Calculated properties

crystal  case  functional  remark  surface-normal component of the infrared intensity per cell [km/mol]
α-cristobalite SiO2(101) with 4.9 single silanols per nm²  band of the Si-O stretch of OH bonded to Hf and Si (one mode per cell) at the reacting site after the step O-HfCl3* + H2Se → O-HfCl2(SeH)* + HCl (earlier: HfCl4 binds at O-H and loses Cl as HCl), 1.6 nm² cell  HSE06-D3(BJ)  not checked against measurements; the product may have lower forms  55
amorphous Si3N4 with 4.3 NH2 and 4.3 NH per nm²  band of the symmetric N-H stretch of weakly hydrogen-bonded NH2 bonded to Hf and Si (mixed with the symmetric N-H stretch of weakly hydrogen-bonded NH2 bonded to Si; one mode per cell) at the reacting site after the step N-H* + HfCl4 → N-HfCl3* + HCl, 1.2 nm² cell  DFT-PBEsol  not checked against measurements; one small patch, and a learned potential made the glass; the product may have lower forms  1.1
OH–Si(111) with one OH on every atop site  band of the torsion of OH bonded to Si (2 modes per cell) at the reacting site after the step O-H* + HfCl4 → O-HfCl3* + HCl, 1.2 nm² surface cell  rev-vdW-DF2  not checked against measurements; an idealized termination; the product may have lower forms  0.1
a-InGaZnO4 terminated by OH at an areal density of 6.9 nm⁻²  band of the O-H stretch of hydrogen-bonded OH bonded to Si (one mode per cell) at the reacting site after the step O-SiH3* + H2O → O-SiH2(OH)* + H2 (earlier: SiH3(NiPr2) binds at O-H and loses NiPr2 as HNiPr2), 1.2 nm² surface cell  DFT-PBEsol  not checked against measurements; one small patch, and a learned potential made the glass; the product may have lower forms  18